DFT results

PBEsol+DMFT gives tetragonal WRu3Si2 (P4/mmm) a theoretical electronic band gap of 0.00 eV.